Calculated properties

With AM05, we obtain for orthorhombic GaIn2BP3Sb in Amm2 an E_f of -0.04 eV atom⁻¹.

Calculations on monoclinic In2Ag2SeS3 in C2 with DFT (PBEsol) (remark: without LO-TO splitting) yield a maximum zone-center phonon frequency (no LO-TO splitting) of 308 cm^-1.

With DFT (r2SCAN), we obtain for CoCu5 in P4/mmm (+0.75% uniaxial strain along [001]) an average transverse strain of -0.275 %.

With DFT (PBEsol), we obtain for triclinic Sn2Ge3C5Si2 in P1 (remark: doubtful: the cell and its end members may not have kept one structure) an E_mix (ref. SnGe4Si and SnC4Si, both Cm) of 116.8 meV atom⁻¹.